{"formula": "(001) monoclinic Cu2SnSeS2 surface", "sg": "Cc, #9", "xc": "RPBE", "remark": "relaxed again to a volume 9% larger than its try's", "adsorption energy of H by RPBE [eV]": -0.22}
{"formula": "(001) monoclinic Ta6Nb3Te2S3 surface", "sg": "P2_1/m, #11", "xc": "RPBE", "adsorption energy of H by RPBE [eV]": 0.19, "adsorption energy of Cl by RPBE [eV]": -1.38, "adsorption energy of H less that of Cl by RPBE [eV]": 1.57}
{"formula": "(021) orthorhombic Ca3PdGe3 surface", "sg": "Cmcm, #63", "xc": "RPBE", "adsorption energy of H by RPBE [eV]": -0.35}
{"formula": "SrPd2Ga3", "sg": "P6/mmm", "case": "(10-10) surface", "xc": "RPBE", "adsorption energy of H by RPBE [eV]": -0.27}
{"formula": "trigonal Ti3MoGa2", "sg": "P-3m1, #164", "case": "slab: large", "xc": "RPBE", "remark": "−0.49 eV and −1.06 eV on other faces", "adsorption energy of H by RPBE [eV]": -1.05}
{"formula": "(001) monoclinic TiTaSe4 surface", "sg": "P2/m, #10", "xc": "RPBE", "adsorption energy of H by RPBE [eV]": 1.10}
{"formula": "(100) tetragonal lithium tellurate surface", "sg": "P4_122, #91", "xc": "RPBE", "remark": "relaxed again to a volume 9% larger than its try's", "adsorption energy of H by RPBE [eV]": -0.40}
{"formula": "(001) tetragonal NdRuGe surface", "sg": "P4/nmm, #129", "xc": "RPBE", "adsorption energy of H by RPBE [eV]": -0.01, "adsorption energy of N by RPBE [eV]": 0.08, "adsorption energy of H less that of N by RPBE [eV]": -0.089}
{"formula": "BaMg6Ga2", "sg": "P4/mmm", "xc": "RPBE", "adsorption energy of H by RPBE [eV]": -0.09}
{"formula": "(10-10) hexagonal Ti3Se4 surface", "sg": "P6_3/m, #176", "case": "slab: large", "xc": "RPBE", "adsorption energy of H by RPBE [eV]": -1.17}
{"formula": "(10-14) trigonal Fe2Co3Ga surface", "sg": "P-3m1, #164", "xc": "RPBE", "adsorption energy of H by RPBE [eV]": -0.60}
{"formula": "(10-14) rhombohedral Ni15O16 surface", "sg": "R-3m, #166", "xc": "RPBE", "adsorption energy of H by RPBE [eV]": -0.64, "adsorption energy of O by RPBE [eV]": 1.33, "adsorption energy of H less that of O by RPBE [eV]": -1.98}
{"formula": "(10-10) hexagonal Zr5AlSn3 surface", "sg": "P6_3/mcm, #193", "xc": "RPBE", "adsorption energy of H by RPBE [eV]": -0.90}
{"formula": "(001) orthorhombic Cr5Si surface", "sg": "Cmmm, #65", "xc": "RPBE", "adsorption energy of H by RPBE [eV]": -0.75, "adsorption energy of OH by RPBE [eV]": -1.315, "adsorption energy of H less that of OH by RPBE [eV]": 0.56}
{"formula": "ScHf2Sb", "sg": "Cmcm", "case": "(010) surface", "xc": "RPBE", "adsorption energy of H by RPBE [eV]": -0.06}
{"formula": "Nb2IrAl3", "sg": "P63/mmc", "case": "(10-10) surface", "xc": "RPBE", "adsorption energy of H by RPBE [eV]": -0.66, "adsorption energy of S by RPBE [eV]": -2.59, "adsorption energy of H less that of S by RPBE [eV]": 1.93}
{"formula": "hexagonal ScZr3", "sg": "P6_3/mmc, #194", "xc": "RPBE", "adsorption energy of H by RPBE [eV]": -0.976}
{"formula": "(110) orthorhombic BaCuSn2 surface", "sg": "Cmcm, #63", "xc": "RPBE", "adsorption energy of H by RPBE [eV]": 0.03}
{"formula": "(110) B2 CoGa surface", "xc": "RPBE", "adsorption energy of H by RPBE [eV]": -0.30, "adsorption energy of OH by RPBE [eV]": 0.27, "adsorption energy of H less that of OH by RPBE [eV]": -0.58}
{"formula": "(11-22) D88 Zr5Si3 surface", "case": "slab: large", "xc": "RPBE", "adsorption energy of H by RPBE [eV]": -1.09}
{"formula": "(11-23) trigonal Ti3O surface", "sg": "P312, #149", "xc": "RPBE", "adsorption energy of H by RPBE [eV]": -1.13}
{"formula": "(101) orthorhombic ScIrAl surface", "sg": "Pnma, #62", "case": "slab: large", "xc": "RPBE", "adsorption energy of H by RPBE [eV]": -0.553, "adsorption energy of CO by RPBE [eV]": -1.80, "adsorption energy of H less that of CO by RPBE [eV]": 1.25}
{"formula": "(001) tetragonal ScZrSb surface", "sg": "I4/mmm, #139", "xc": "RPBE", "adsorption energy of H by RPBE [eV]": 0.08, "adsorption energy of Cl by RPBE [eV]": -2.15, "adsorption energy of H less that of Cl by RPBE [eV]": 2.23}
{"formula": "(102) tetragonal ZrCuSiAs surface", "sg": "P4/nmm, #129", "xc": "RPBE", "adsorption energy of H by RPBE [eV]": -0.57, "adsorption energy of CH3 by RPBE [eV]": 0.30, "adsorption energy of H less that of CH3 by RPBE [eV]": -0.87}